Calculated properties

compound & symmetry & case & theory & remark & result \\
\hline
SnCuRhMg & F$\bar{4}$3m, no. 216 & - & HSE06 hybrid DFT & without LO-TO splitting & highest optical phonon frequency at Γ 263 cm⁻¹ \\
Cs5H3F2 & C2/m & -1.2% biaxial strain in the (001) plane & GGA-PBEsol & - & strain-induced change in total energy 0.789 meV/atom; ⟨σ$_∥$⟩ (tension positive) -0.375 GPa \\
In$_3$NPAs & P3m1, no. 156 & at p = 1 GPa & rMS-RPBEl & - & average volume per atom 23.2 Å^3/atom \\
YClI$_2$ & C2/m, no. 12 & - & HISS & - & calculated E$_{gap}$ 4.44 eV \\
Hg$_3$ZnS$_2$Se$_2$ & C2, no. 5 & - & HSE06 hybrid DFT & - & formation energy from the elements -0.43 eV atom⁻¹ \\
La$_3$HF$_2$Cl$_6$ & Cm, no. 8 & - & vdW-DF2 & - & average volume per atom 25.0 Å^3/atom \\
FeN4 & P-1 & - & TM & - & calculated E$_{gap}$ 0.00 eV \\
Pb$_2$Rh & I4/mcm, no. 140 & - & HISS & - & DOS within ~0.2 eV of E$_F$ 0.370 states/eV per atom \\